Computed values

## MgTiRuIr in F-43m, +2% (111) biaxial strain
LDA+SOC results
density of states within about 0.2 eV of the Fermi level: 0.742 states/eV per atom
mean Fermi velocity: 4.024 10⁵ m/s

## Sn7C in Pmm2, under uniaxial strain of +0.75% in the [001] direction
GGA-PBEsol results
theoretical band gap: 0.00 eV